Calculated properties

When ordered HfSn0.5Si0.5O4 [I-4m2] is calculated with DFT-PBEsol (remark: doubtful: the cell and its end members may not have kept one structure), the mixing energy relative to HfSiO4 and HfSnO4 in the I41/amd structure is 34.87 meV per atom.